crystal  symmetry  functional  remark  extinction coefficient at 193 nm
HgBaKSb  F-43m  DFT-PBEsol  doubtful: two programs disagree under PBEsol  1.534
AgKC2N2  R-3m  DFT-PBEsol  -  0.487